Computed values

Within DFT (PBEsol), Zn on Mo's site at the 1/2⟨111⟩ 71° mixed dislocation in Mo (Im-3m) (Burgers vector 1/2⟨111⟩, line along ⟨111⟩, glide plane (110), one defect per 8.1 Å of line) is found to have a d<sub>NN</sub>(Zn) in the bulk of 2.74 Å and a Löwdin partial charge of Zn in bulk material of 1.06 e. Zn_i in amorphous MgAl<sub>2</sub>O<sub>4</sub> (charge state q = 0, lowest-energy site per supercell, averaged over supercells) was studied in DFT (r2SCAN) (remark: this method missed its lab check; a learned potential made the glass), where its separation of the zinc atom from its closest neighbor equals 2.12 Å.